DFT results

At the HISS level, the AlHf2Si2 (100) surface (Immm) (7.7 Å film) shows a density of states within about 0.2 eV of the Fermi level of 0.360 states/eV per atom.

According to optB86b-vdW, the Sn4Ru (010) surface (Ccce) (11.8 Å film) has a density of states within about 0.2 eV of the Fermi level of 0.733 states/eV per atom.

According to DFT-PBEsol, the (110) surface of NiCu2Zn3 (P4/mmm) (3.7 Å film) (remark: doubtful) has a density of states within about 0.2 eV of the Fermi level of 0.451 states/eV per atom.

According to DFT (LDA), the PtPdGe (100) surface (I-4m2) (7.9 Å film) has a density of states within about 0.2 eV of the Fermi level of 0.623 states/eV per atom.

According to rev-vdW-DF2, the NbHf2CN2 (110) surface (I4mm) (11.2 Å film) has a density of states within about 0.2 eV of the Fermi level of 0.314 states/eV per atom.

According to DFT-PBEsol, the In4Rh5Zr (110) surface (P4/mmm) (9.2 Å film) has a density of states within about 0.2 eV of the Fermi level of 0.448 states/eV per atom.

According to r2SCAN+rVV10, the (110) surface of Zr3CAs (Cmcm) (13.3 Å film) has a density of states within about 0.2 eV of the Fermi level of 0.604 states/eV per atom.

At the WC level, the (10-10) surface of HfZr2Ru3 (P-3m1) (3.9 Å film) shows a density of states within about 0.2 eV of the Fermi level of 1.017 states/eV per atom.

According to rev-vdW-DF2, Cr5V (Cmmm) has a density of states within about 0.2 eV of the Fermi level of 0.593 states/eV per atom.

At the r2SCAN-L level, ThFe2Ge2 (I4/mmm) shows a density of states within about 0.2 eV of the Fermi level of 0.658 states/eV per atom.

At the DFT-PBEsol level, the BiSc2La2Sb (100) surface (I4mm) (4.5 Å film) shows a density of states within about 0.2 eV of the Fermi level of 1.930 states/eV per atom.

According to DFT-PBEsol, AlCoIr2 (P3m1) has a density of states within about 0.2 eV of the Fermi level of 1.103 states/eV per atom, a mean Fermi velocity of 2.728 10⁵ m/s, a spin polarisation near the Fermi level of -9.76 %, a shear modulus (Hill average) of 136.4 GPa, a Young's modulus (Hill average) of 347.8 GPa and an elastic constant C11 of 475.6 GPa.